Calculated properties

Within Boltzmann equation in PET-MAD, on a structure that the potential relaxed and DFT didn't, Li2Ca7O8 in P-3m1 (temperature: 300, grain: 20) is found to have a relative weight of the Wigner coherence term in κ$_{lat}$ at room temperature (BTE with an ML interatomic potential) of 7.17 %, a 4-phonon scattering normalised by total scattering for heat-transporting modes at room temperature (phonon Boltzmann equation, MLFF) of 8.1 %, a phonon mean free path at 50% cumulative lattice thermal conductivity at room temperature (BTE, machine-learning potential) of 17.5 nm, a BTE-calculated a-axis lattice thermal conductivity κ$_{L}$ at room temperature using a machine learning potential (MLP) of 13.03 W/mK, a lattice thermal conductivity κ$_{b}$ at room temperature from BTE calculations with an ML potential of 13.03 W/mK and a κ$_{ph}$ ∥ c (300 K, BTE, ML potential) of 9.70 W/mK.
Within Boltzmann equation in PET-MAD, on a structure that the potential relaxed and DFT didn't, KCaWReO8 in P2/c (temperature: 300) is found to have a relative weight of the Wigner coherence term in κ$_{lat}$ at room temperature (BTE with an ML interatomic potential) of 31.29 %, a 4-phonon scattering normalised by total scattering for heat-transporting modes at room temperature (phonon Boltzmann equation, MLFF) of 18.1 %, a phonon mean free path at 50% cumulative lattice thermal conductivity at room temperature (BTE, machine-learning potential) of 4.6 nm, a BTE-calculated a-axis lattice thermal conductivity κ$_{L}$ at room temperature using a machine learning potential (MLP) of 1.29 W/mK, a lattice thermal conductivity κ$_{b}$ at room temperature from BTE calculations with an ML potential of 0.66 W/mK and a κ$_{ph}$ ∥ c (300 K, BTE, ML potential) of 1.25 W/mK.
AlSbSi in Imm2, No. 44 (temperature: 300) was studied in Boltzmann equation in PET-MAD, on a structure that the potential relaxed and DFT didn't, where its relative weight of the Wigner coherence term in κ$_{lat}$ at room temperature (BTE with an ML interatomic potential) equals 0.08 %, its 4-phonon scattering normalised by total scattering for heat-transporting modes at room temperature (phonon Boltzmann equation, MLFF) equals 13.0 %, its phonon mean free path at 50% cumulative lattice thermal conductivity at room temperature (BTE, machine-learning potential) equals 630.7 nm, its BTE-calculated a-axis lattice thermal conductivity κ$_{L}$ at room temperature using a machine learning potential (MLP) equals 49.03 W/mK, its lattice thermal conductivity κ$_{b}$ at room temperature from BTE calculations with an ML potential equals 39.16 W/mK and its κ$_{ph}$ ∥ c (300 K, BTE, ML potential) equals 41.50 W/mK.
Within Boltzmann equation in PET-MAD, on a structure that the potential relaxed and DFT didn't, O$_{6}$Ta$_{3}$Ti in R$\bar{3}$, No. 148 (temperature: 300, grain: 50) is found to have a relative weight of the Wigner coherence term in κ$_{lat}$ at room temperature (BTE with an ML interatomic potential) of 3.29 %, a 4-phonon scattering normalised by total scattering for heat-transporting modes at room temperature (phonon Boltzmann equation, MLFF) of 4.4 %, a phonon mean free path at 50% cumulative lattice thermal conductivity at room temperature (BTE, machine-learning potential) of 61.8 nm, a BTE-calculated a-axis lattice thermal conductivity κ$_{L}$ at room temperature using a machine learning potential (MLP) of 5.26 W/mK, a lattice thermal conductivity κ$_{b}$ at room temperature from BTE calculations with an ML potential of 5.26 W/mK and a κ$_{ph}$ ∥ c (300 K, BTE, ML potential) of 6.80 W/mK.
Within Boltzmann equation in PET-MAD, on a structure that the potential relaxed and DFT didn't, YSc2Ni3Sb3 in P3m1 (temperature: 300) is found to have a relative weight of the Wigner coherence term in κ$_{lat}$ at room temperature (BTE with an ML interatomic potential) of 1.61 %, a 4-phonon scattering normalised by total scattering for heat-transporting modes at room temperature (phonon Boltzmann equation, MLFF) of 4.5 %, a phonon mean free path at 50% cumulative lattice thermal conductivity at room temperature (BTE, machine-learning potential) of 39.1 nm, a BTE-calculated a-axis lattice thermal conductivity κ$_{L}$ at room temperature using a machine learning potential (MLP) of 7.81 W/mK, a lattice thermal conductivity κ$_{b}$ at room temperature from BTE calculations with an ML potential of 7.81 W/mK and a κ$_{ph}$ ∥ c (300 K, BTE, ML potential) of 6.31 W/mK.
Within Boltzmann equation in PET-MAD, on a structure that the potential relaxed and DFT didn't, IrNaSe$_{2}$ in R$\bar{3}$m, No. 166 (temperature: 300) is found to have a relative weight of the Wigner coherence term in κ$_{lat}$ at room temperature (BTE with an ML interatomic potential) of 2.12 %, a 4-phonon scattering normalised by total scattering for heat-transporting modes at room temperature (phonon Boltzmann equation, MLFF) of 11.3 %, a phonon mean free path at 50% cumulative lattice thermal conductivity at room temperature (BTE, machine-learning potential) of 20.4 nm, a BTE-calculated a-axis lattice thermal conductivity κ$_{L}$ at room temperature using a machine learning potential (MLP) of 6.84 W/mK, a lattice thermal conductivity κ$_{b}$ at room temperature from BTE calculations with an ML potential of 6.84 W/mK and a κ$_{ph}$ ∥ c (300 K, BTE, ML potential) of 1.51 W/mK.
Within Boltzmann equation in PET-MAD, on a structure that the potential relaxed and DFT didn't, Cs$_{4}$K$_{2}$O$_{7}$Ti$_{2}$ in P2$_{1}$/c, No. 14 (temperature: 300) is found to have a relative weight of the Wigner coherence term in κ$_{lat}$ at room temperature (BTE with an ML interatomic potential) of 44.10 %, a 4-phonon scattering normalised by total scattering for heat-transporting modes at room temperature (phonon Boltzmann equation, MLFF) of 18.7 %, a phonon mean free path at 50% cumulative lattice thermal conductivity at room temperature (BTE, machine-learning potential) of 6.1 nm, a BTE-calculated a-axis lattice thermal conductivity κ$_{L}$ at room temperature using a machine learning potential (MLP) of 0.57 W/mK, a lattice thermal conductivity κ$_{b}$ at room temperature from BTE calculations with an ML potential of 0.58 W/mK and a κ$_{ph}$ ∥ c (300 K, BTE, ML potential) of 0.47 W/mK.
Within Boltzmann equation in PET-MAD, on a structure that the potential relaxed and DFT didn't, AsCd$_{3}$HgP$_{3}$Sb$_{4}$ in P2$_{1}$, No. 4 (temperature: 300) is found to have a relative weight of the Wigner coherence term in κ$_{lat}$ at room temperature (BTE with an ML interatomic potential) of 8.97 %, a 4-phonon scattering normalised by total scattering for heat-transporting modes at room temperature (phonon Boltzmann equation, MLFF) of 11.5 %, a phonon mean free path at 50% cumulative lattice thermal conductivity at room temperature (BTE, machine-learning potential) of 56.9 nm, a BTE-calculated a-axis lattice thermal conductivity κ$_{L}$ at room temperature using a machine learning potential (MLP) of 0.99 W/mK, a lattice thermal conductivity κ$_{b}$ at room temperature from BTE calculations with an ML potential of 0.95 W/mK and a κ$_{ph}$ ∥ c (300 K, BTE, ML potential) of 1.05 W/mK.
Within Boltzmann equation in PET-MAD, on a structure that the potential relaxed and DFT didn't, B$_{4}$BaS$_{7}$ in Pmn2$_{1}$, No. 31 (temperature: 300) is found to have a relative weight of the Wigner coherence term in κ$_{lat}$ at room temperature (BTE with an ML interatomic potential) of 4.36 %, a 4-phonon scattering normalised by total scattering for heat-transporting modes at room temperature (phonon Boltzmann equation, MLFF) of 4.7 %, a phonon mean free path at 50% cumulative lattice thermal conductivity at room temperature (BTE, machine-learning potential) of 61.4 nm, a BTE-calculated a-axis lattice thermal conductivity κ$_{L}$ at room temperature using a machine learning potential (MLP) of 4.28 W/mK, a lattice thermal conductivity κ$_{b}$ at room temperature from BTE calculations with an ML potential of 5.95 W/mK and a κ$_{ph}$ ∥ c (300 K, BTE, ML potential) of 6.35 W/mK.
CaNi$_{4}$O$_{8}$ in R$\bar{3}$m, No. 166 (temperature: 300) was studied in Boltzmann equation in PET-OMat, on a structure that the potential relaxed and DFT didn't, where its relative weight of the Wigner coherence term in κ$_{lat}$ at room temperature (BTE with an ML interatomic potential) equals 4.39 %, its 4-phonon scattering normalised by total scattering for heat-transporting modes at room temperature (phonon Boltzmann equation, MLFF) equals 2.3 %, its phonon mean free path at 50% cumulative lattice thermal conductivity at room temperature (BTE, machine-learning potential) equals 23.5 nm, its BTE-calculated a-axis lattice thermal conductivity κ$_{L}$ at room temperature using a machine learning potential (MLP) equals 11.88 W/mK, its lattice thermal conductivity κ$_{b}$ at room temperature from BTE calculations with an ML potential equals 11.88 W/mK and its κ$_{ph}$ ∥ c (300 K, BTE, ML potential) equals 4.72 W/mK.
Within Boltzmann equation in PET-MAD, on a structure that the potential relaxed and DFT didn't, Li2TaNbO4 in P-6m2 (temperature: 300) is found to have a relative weight of the Wigner coherence term in κ$_{lat}$ at room temperature (BTE with an ML interatomic potential) of 1.00 %, a 4-phonon scattering normalised by total scattering for heat-transporting modes at room temperature (phonon Boltzmann equation, MLFF) of 11.0 %, a phonon mean free path at 50% cumulative lattice thermal conductivity at room temperature (BTE, machine-learning potential) of 21.2 nm, a BTE-calculated a-axis lattice thermal conductivity κ$_{L}$ at room temperature using a machine learning potential (MLP) of 20.09 W/mK, a lattice thermal conductivity κ$_{b}$ at room temperature from BTE calculations with an ML potential of 20.09 W/mK and a κ$_{ph}$ ∥ c (300 K, BTE, ML potential) of 4.40 W/mK.
Within Boltzmann equation in PET-MAD, on a structure that the potential relaxed and DFT didn't, GeSn$_{2}$ in P4$_{2}$/ncm, No. 138 (temperature: 300) is found to have a relative weight of the Wigner coherence term in κ$_{lat}$ at room temperature (BTE with an ML interatomic potential) of 0.74 %, a 4-phonon scattering normalised by total scattering for heat-transporting modes at room temperature (phonon Boltzmann equation, MLFF) of 12.3 %, a phonon mean free path at 50% cumulative lattice thermal conductivity at room temperature (BTE, machine-learning potential) of 305.6 nm, a BTE-calculated a-axis lattice thermal conductivity κ$_{L}$ at room temperature using a machine learning potential (MLP) of 12.53 W/mK, a lattice thermal conductivity κ$_{b}$ at room temperature from BTE calculations with an ML potential of 12.53 W/mK and a κ$_{ph}$ ∥ c (300 K, BTE, ML potential) of 10.18 W/mK.